Simulation summary

r2SCAN predicts that Zr5AgSn3 [P63/mcm] has a B0 of 115 GPa. LDA gives MAX-phase Mo2GaC a B0 of 219 GPa.